First-principles data

AgCuBi2O2S2 (P-4m2) was studied in r2SCAN+D3(BJ), where its average electron effective mass equals 0.28 m0.
C18H10Cl2 (P-1) was studied in r2SCAN+D3(BJ) (remark: doubtful: the cell isn't fully relaxed), where its average electron effective mass equals 4.39 m0.
ordered Si0.3Ge0.7 (I-4m2) was studied in PBEsol (remark: doubtful: the gap is so narrow that the bands may be inverted), where its average electron effective mass equals 0.27 m0.
Within BEEF-vdW, GeSi5 (P2/c) (+3% biaxial strain in the (001) plane) (remark: doubtful: the gap is so narrow that the bands may be inverted) is found to have an average electron effective mass of 0.31 m0.
C5H8N4O4 (Cc) (at 2 GPa) was studied in HSE06+D3(BJ), where its average electron effective mass equals 3.60 m0.
Within LDA, bcc Ar (Im-3m) is found to have an average electron effective mass of 0.50 m0. In experiments on Ar (solid, Fm-3m), the electron mass is 0.5 m_e (from Wannier series of Xe impurity, impurity exciton spectra).
Within HSE06, KPH (P1) (uniaxial [100] strain of -3%) is found to have an average electron effective mass of 0.48 m0.
Within r2SCAN, AuAgRb2Cs2P2 (C2) is found to have an average electron effective mass of 0.47 m0.
Within PBEsol, AlAu2BSe4 (I-4) (remark: doubtful: the gap is so narrow that the bands may be inverted) is found to have an average electron effective mass of 0.05 m0.
An isolated sheet of ordered PbS0.5Se0.5 (in-plane strain: +1.6%, biaxial) was studied in r2SCAN, where its average electron effective mass equals 0.19 m0.
Within PBEsol, TaBiBa2O6 (Pmm2) is found to have an average electron effective mass of 1.13 m0.
Within rev-vdW-DF2, Ti3S5Te (P31m) (lattice parameters set to Hf3S5Te values) (remark: doubtful: the gap is so narrow that the bands may be inverted) is found to have an average electron effective mass of 1.29 m0.
Within r2SCAN, C6H6BIO2 (P-1) (at 1 GPa) is found to have an average electron effective mass of 1.83 m0.
Within r2SCAN, SnRhZrLi (F-43m) is found to have an average electron effective mass of 2.44 m0.
Within HSE06, InMg3N3 (P6_3/mmc) is found to have an average electron effective mass of 0.75 m0.
stannous selenide (P2_1/m) was studied in HSE06 (remark: doubtful), where its average electron effective mass equals 0.21 m0.
Within PBEsol, chalcopyrite cadmium tin diphosphide (I-42d) ((100) plane strained biaxially by +1%) is found to have an average electron effective mass of 0.03 m0. When unstrained CdSnP2 (I-42d) is measured, the electron mass is 0.035 m_e (density-of-states).
beta-stannous sulfide (Cmcm) ((010) plane strained biaxially by +2%) was studied in PBEsol (remark: doubtful), where its average electron effective mass equals 0.10 m0. In experiments on unstrained SnS (Pnma), the electron mass is 0.45 m_e (density-of-states, approximate).
Within r2SCAN, Ga2In2GeO8 (C2/m) ((001) plane strained biaxially by -3%) is found to have an average electron effective mass of 0.27 m0.
Within r2SCAN, NbSc2SbO8 (Cmmm) (lattice parameters set to Sc2BiSbO8 values) is found to have an average electron effective mass of 0.80 m0.
InLaS2 (R-3m) ((0001) plane strained biaxially by -1.5%) was studied in r2SCAN, where its average electron effective mass equals 1.35 m0.
Within rVV10, C2As2O6S2 (C2/c) (at 6 GPa) (remark: doubtful) is found to have an average electron effective mass of 3.10 m0.
MgSrS2O8 (R-3) was studied in r2SCAN+rVV10, where its average electron effective mass equals 0.48 m0.
HfPtS4 (C2/m) was studied in r2SCAN+D3(BJ), where its average electron effective mass equals 0.40 m0.